Computed values

According to r²SCAN+rVV10 on rescaled rev-vdW-DF2 geometries, B in place of one Si atom 0.6 Å below the Ni-terminated δ-Ni2Si(100) surface (axes b < a < c) (remark: the same calculation in rev-vdW-DF2 missed its lab check on pure metals; the clean slab may be magnetic) has an E_subst for B replacing Si, with μ(B) = E(BH3, gas) − (3/2)E(H2, gas) and μ(Si) = E(solid Si) per atom of 0.52 eV. At the RPBE//rev-vdW-DF2 level, SiO* + * → O* + Si* on Mo(110), with * a surface site shows a barrier height from the adsorbed reactant to the transition state of 0.13 eV and a TS energy vs. gas-phase reactant of -2.57 eV. At the rev-vdW-DF2 level, adsorbed WO2F2 on W(110) shows a ΔZPVE on adsorption of -0.01 eV, an adsorbate net charge from Bader charge analysis of -1.87 e, a ΔΦ (after minus before adsorption) at one adsorbate per 1.14 nm² of 0.45 eV and a highest harmonic vibrational frequency of the adsorbate of 634 cm-1. According to HSE, interstitial H in amorphous In-Ga-Zn oxide (In:Ga:Zn = 2:1:1) (171-atom sample no. 6, Fermi level at the conduction band minimum, against ½H2) (remark: a learned potential made the glass; the activation energy is too high, to judge by measurements) has a ΔEf(min) + ΔEm(long-range) for charge state +1 of 0.11 eV. According to r²SCAN+rVV10, Si-doped m-Hf0.5Zr0.5O2 (P21/c), 6.25 cat% Si (clamped to the polar phase's (001) plane at -1% biaxial strain, in its own lowest orientation, one quasi-random Hf15Zr15Si2O64 cell) (remark: the monoclinic phase is strongly distorted) has an average Born effective charge of Si of 4.06 e, an average Born effective charge of Hf of 5.16 e, an average Born effective charge of Zr of 5.24 e and an average Born effective charge of O of -2.57 e. At the LDA level, Er-doped rocksalt AlN with 16.7% of the cation sites substituted (stress-free, one quasi-random Al40Er8N48 cell) (remark: the same calculation in r2SCAN+rVV10 missed its lab check) shows an energy relative to the wurtzite phase of 251.5 meV per formula unit. According to one-shot HSE06 on r²SCAN+rVV10 orbitals and geometries, a free-standing (011) film of 8 cation layers cut from monoclinic (P21/c) Hf0.5Zr0.5O2 (Hf and Zr in alternate planes, with 1 H2O taken up on each face per 38 Å² cell) (remark: not checked against measurements) has an energy above the monoclinic bulk (space group P21/c), with H2O referenced to the free molecule at 0 K of 185.3 meV per cation. According to r²SCAN+rVV10, a supported Ru_3 cluster on bare AlN(10-10) (lowest form found, unreacted with the surface) (remark: this method missed its lab check; the flat form isn't level) has an average adatom–adatom binding energy per atom of the cluster, isolated-adatom reference (positive = attractive) of 1.11 eV, a binding energy of one atom to the rest of the adsorbed cluster, relative to an isolated adatom (positive if bound) of 1.36 eV, a per-atom energy with the bulk metal as zero of 2.52 eV and a cluster binding energy per atom with respect to atoms in vacuum (> 0 if bound) of 4.15 eV. According to ωB97M-V/SMD//B3LYP-D4, intermediate 1 for Si-N cleavage of Si(NH2)F2-NH2 (Si3N4 cluster model) by H3PO4 in aqueous solution (3 further explicit waters, etchant at 1 mol/L, associative path; at this point: adduct) has a Si-N Wiberg bond order (bond to the leaving group) of 0.91, an IAO net charge q(Si) of the central atom of 1.93 e, an IAO-derived partial atomic charge on the N being displaced of -1.04 e and a Wiberg bond index of the newly formed Si–O bond of 0.38. At the HSE06 on r²SCAN geometries level, an O atom (bonded to 2 In and 1 Zn; 2.95 Å from the defect) at interstitial H (charge -1; as H on metal; nearest metals Zn at 1.8 Å, In at 1.9 Å, Zn at 2.5 Å, In at 2.7 Å and Ga at 3.3 Å) in a-InGaZnO (In:Ga:Zn = 3:1:2) (remark: such values missed their lab check; a learned potential made the glass; usually not the lowest form at this charge; includes a lasting rearrangement of the glass) shows a C_Q (e²qQ/h) of ¹⁷O of 5.89 MHz. According to PBEsol (partly with r²SCAN force constants) + T-matrix and Boltzmann transport, the point defect S(O) in ZnInGaO4 (zinc indium gallium oxide) (space group R3m, No. 160) (ordered model, (1 Ga + 3 Zn)-coordinated O site, neutral, averaged over directions) (remark: the same calculation in r2SCAN missed its lab check; the real, disordered material conducts heat much less well) has a κL at 300 K with 1 × 10¹⁷ defects/cm³ of 23.2 W/m·K, a phonon thermal conductivity at 300 K and a defect density of 1 × 10¹⁸ cm⁻³ of 23.2 W/m·K, a lattice thermal conductivity κl (300 K, 1e19 defects/cm³) of 22.8 W/m·K, a phonon thermal conductivity at 300 K and a defect density of 1 × 10²⁰ cm⁻³ of 20.3 W/m·K and a lattice thermal conductivity at 300 K for a defect concentration of 1 × 10²¹ cm⁻³ of 14.4 W/m·K. At the r²SCAN level, an O atom (bonded to 3 Ga and 1 Zn; 3.95 Å from the defect) at interstitial H (charge +1; as a hydroxyl; nearest metals Zn at 2.5 Å, In at 2.6 Å, In at 2.9 Å, In at 3.1 Å and Ga at 3.2 Å) in amorphous In-Ga-Zn oxide (In:Ga:Zn = 4:2:3) (remark: such values missed their lab check; a learned potential made the glass) shows a C_Q (e²qQ/h) of ¹⁷O of 2.69 MHz and an EFG asymmetry parameter η of 0.73. At the LDA level, strontium-doped HfO2 in the polar Pca2_1 phase, Sr on 3.12% of cation sites with compensating V_O on 1.56% of O sites (clamped to the polar phase's (001) plane at +3% biaxial strain, in its own lowest orientation, one quasi-random Hf31SrO63 cell) (remark: not checked against measurements) shows a total energy relative to the ferroelectric orthorhombic (Pca2_1) film of -25.9 meV per formula unit. At the scalar-relativistic r²SCAN level, an isolated neutral Tc–Cd atom pair (lowest electronic state found, head-on collision, by centre-of-mass energy) (remark: not checked against measurements) shows a minimum approach distance at an energy of 300 eV of 0.931 Å, a minimum approach distance at an energy of 1000 eV of 0.698 Å and a minimum approach distance at an energy of 3000 eV of 0.4982 Å. At the r²SCAN level, the F-doped (10-12)[1-210] symmetric tilt GB in hcp Ru (most stable interstitial site, one solute atom per 0.69 nm²) (remark: this method missed its lab check) shows a segregation energy relative to a substitutional site in bulk Ru (negative = favorable segregation) of -0.74 eV. At the ωB97X-D3(BJ) level, gaseous Zr(NH2)2(NMe2)2⁺ (doublet, cation of: diamidobis(dimethylamido)zirconium) shows a Hirshfeld atomic charge of Zr of 0.80 e, a Hirshfeld q(NH2) per ligand of -0.11 e, a q_min (Hirshfeld, one NMe2 ligand) of 0.03 e, a max. Hirshfeld charge per NMe₂ ligand of 0.39 e, a Hirshfeld spin on Zr of -0.01 and a spin population on each amido ligand from Hirshfeld analysis of 0.01. According to ωB97M-V/SMD//B3LYP-D4, the aqueous cleavage of the Si-H bond of Si-H on the dimer of a nine-atom cage cut from Si(100) and capped with H (a cluster model of silicon) by HF2⁻ (3 further explicit waters, etchant at 1 mol/L, associative path) (remark: this method missed its lab check) has a Gibbs free energy of the reactant complex relative to the separated reactants at 25 °C of 29.2 kJ/mol, a Gibbs free energy change at 25 °C from the separated reactants to transition state 1 (Si-F bond-forming step) of 86.9 kJ/mol, a Gibbs free energy of the intermediate (adduct) relative to the separated reactants at 25 °C of 61.5 kJ/mol, a Gibbs free energy of TS2 (Si–H bond cleavage with H transfer) relative to the separated reactants at 25 °C of 111.4 kJ/mol and a Gibbs free energy of the product complex relative to the separated reactants at 25 °C of -24.3 kJ/mol. According to r²SCAN+rVV10, an adatom of C on free-standing monolayer 2H-MoSe2 (remark: a further charge may be stable) has a charge state with the lowest formation energy at midgap EF of 0.00 e. At the ωB97M-V//PBE0-D3(BJ) level, gaseous Ge(MeCp)2 shows a multiplicity of the most stable spin state of 1. At the r²SCAN ΔSCF on r²SCAN+rVV10 geometries level, a C atom (in C5H9O2; bonded to 4 C) of reacted tBuCOOH (split into C5H9O2 (on Ti) and H (on Ti)) on bare TiN(100) surface (coverage 0.86 per nm²) (remark: not checked against measurements; other products may be lower; the hole is probably overscreened in this small cell; a charge-transfer final state, so the main line may lie higher) shows a core-level C 1s binding-energy shift (relative to C bonded to 4 C in gaseous tBuCOOH, after adding the adsorbate-free surface's work function) of -2.35 eV and a final-state (screening) part of the C 1s shift (relative to C bonded to 4 C in gaseous tBuCOOH, after adding the adsorbate-free surface's work function) of -1.42 eV. At the HSE06 on r²SCAN geometries level, a Ga atom (bonded to 5 O at 1.80 to 2.22 Å) in Ga2O3 in the amorphous phase (defect-free, quenched sample 3) (remark: such values missed their lab check; a learned potential made the glass) shows a ⁷¹Ga NMR quadrupolar coupling parameter C_Q of 24.5 MHz. According to PBE0-D3(BJ)//ωB97X-D3(BJ), the gas-phase DEA reaction e⁻ + BiO → Bi + O⁻ (remark: not checked against measurements) has a 0 K thermochemical limit for the reaction of 2.10 eV. According to transition-state theory with Eckart tunneling on PBE0-D3(BJ)//ωB97X-D3(BJ), the gas-phase protolysis Ir(MeCp)(chd) + HCOOH → Ir(HCOO)(chd) + MeCpH (MeCpH: 1-methylcyclopentadiene, chd: 1,3-cyclohexadiene) (remark: the same calculation in ωB97M-V missed its lab check on rates) has a base-10 logarithm of the limiting high-pressure rate constant k∞ in cm³ molecule⁻¹ s⁻¹ at 100 °C of -33.0, a base-10 logarithm of the limiting high-pressure rate constant k∞ in cm³ molecule⁻¹ s⁻¹ at 200 °C of -29.2, a base-10 logarithm of the limiting high-pressure rate constant k∞ in cm³ molecule⁻¹ s⁻¹ at 300 °C of -26.7 and a base-10 logarithm of the limiting high-pressure rate constant k∞ in cm³ molecule⁻¹ s⁻¹ at 400 °C of -24.9. According to r²SCAN, the asymmetric 50.1° grain boundary (2 -3 0)/(-2 8 -7) (Σ39) in CsCl-type RuAl (remark: not checked against measurements) has a grain boundary formation energy of 1.76 J/m².